At the DFT (LDA) level, Sc2GaSi2 in P4/mbm shows a volume of 16.5 Å³ per atom.
At the WC level, GaB2P3 in P3m1 shows a volume of 14.3 Å³ per atom.